HoNa₃Cl₆ [#14]; r²SCAN+rVV10; Cl rms displacement from equilibrium along a, ⟨u_a²⟩^(1/2), at 298 K: 0.165 Å; b-axis RMS displacement of Cl at 298 K: 0.156 Å; rms vibrational amplitude of chlorine in the c direction at 298 K: 0.174 Å